Simulation summary

| compound | space group | theory | result |
|---|---|---|---|
| Ba3InSe4Br | I4/mcm | r2SCAN+rVV10 | band centre from the valence band top (filled shells, Se 4p) -1.30 eV; electrons per atom (filled shells, Br 4p) 5.8; band centre from the valence band top (filled shells, Br 4p) -2.81 eV |
| K2Pu2S6Sn | C2/m, no. 12 | r2SCAN+rVV10 | band centre from the valence band top (filled shells, Sn 5s) -8.41 eV; electrons per atom (filled shells, Sn 5p) 1.9; electrons per atom (filled shells, S 3p) 4.7; band centre from the valence band top (filled shells, S 3p) -2.86 eV |
| BiBr6CsNa2 | R3, no. 146 | r2SCAN+rVV10 | band centre from the valence band top (filled shells, Br 4p) -1.13 eV |
| In3NpTe6Y2 | C2/m, no. 12 | r2SCAN+rVV10 | band centre from the valence band top (filled shells, Np 5f) -1.48 eV; electrons per atom (filled shells, Te 5s) 1.7; band centre from the valence band top (filled shells, Te 5s) -11.76 eV; electrons per atom (filled shells, Te 5p) 4.5; band centre from the valence band top (filled shells, Te 5p) -3.33 eV |
| BaSnTe2 | P4/mmm, no. 123 | r2SCAN+rVV10 | band centre from the valence band top (filled shells, Te 5s) -10.21 eV; electrons per atom (filled shells, Te 5p) 4.9; band centre from the valence band top (filled shells, Te 5p) -1.67 eV |
| Na2CdGe2Se6 | Cc | r2SCAN+rVV10 | band centre from the valence band top (filled shells, Se 4p) -1.92 eV |
| Cl6KPaRb | P-31c, no. 163 | r2SCAN+rVV10 | band centre from the valence band top (filled shells, Pa 5f) -1.63 eV; electrons per atom (filled shells, Cl 3p) 5.4; band centre from the valence band top (filled shells, Cl 3p) -4.01 eV |
| Cl6In5K | C2/m, no. 12 | r2SCAN+rVV10 | band centre from the valence band top (filled shells, Cl 3p) -3.43 eV |
| CeKSe3Zn | Cmcm, no. 63 | r2SCAN+rVV10 | band centre from the valence band top (filled shells, Zn 3d) -7.71 eV; electrons per atom (filled shells, Se 4p) 4.9; band centre from the valence band top (filled shells, Se 4p) -2.93 eV |
| Cs3Tl3SrI8 | R-3m | r2SCAN+rVV10 | band centre from the valence band top (filled shells, I 5p) -1.10 eV |
| Br6HgPu | C2/m, no. 12 | r2SCAN+rVV10 | band centre from the valence band top (filled shells, Br 4p) -1.63 eV |
| As2BaS4 | P2_1/c, no. 14 | r2SCAN+rVV10 | band centre from the valence band top (filled shells, S 3p) -2.50 eV |